First-principles data

crystal; symmetry; functional; rms displacement at 298 K (Li, c) [Å]; rms displacement at 298 K (Li, perpendicular to c) [Å]; rms displacement at 298 K (Sc, c) [Å]; rms displacement at 298 K (Sc, perpendicular to c) [Å]; rms displacement at 298 K (Zr, c) [Å]; rms displacement at 298 K (Zr, perpendicular to c) [Å]
Li3Sc3ZrSe8; R-3m; DFT-r2SCAN; 0.175; 0.191; 0.111; 0.089; 0.120; 0.093